{"formula": "CsK₂OCl", "sg": "P4/mbm", "xc": "PBEsol", "mean atomic volume [Å3/atom]": 29.1}
{"formula": "AlIn3AsBi3", "sg": "Pmm2", "xc": "HSE06", "mean density of states in a window of roughly ±0.4 eV centred on EF [states/eV per atom]": 0.036, "excess enthalpy over a mechanical mixture of Pmm2 Al₄AsBi₃ and Pmm2 In₄AsBi₃ [meV per atom]": 8.681}
{"formula": "CuAl₂AsTe₂", "sg": "I4̄m2", "xc": "PBEsol", "E_f [eV/atom]": -0.32}
{"formula": "AlBNP", "sg": "P3m1", "case": "[11̄00] axis strained by -3%, remaining dimensions unchanged", "xc": "HSE06", "computed lowest direct band-gap energy E_dir [eV]": 2.164}